PtLi2Sb in F-43m, no. 216, (110) slab, film thickness 6.7 Å | SevenNet-l3i5 (machine-learned potential) | surface energy per unit area: 0.5 J m-2
4H-Ge, (0001) slab, d_slab = 13.3 Å, hydrogen termination | rSCAN | theoretical E_gap: 0.6 eV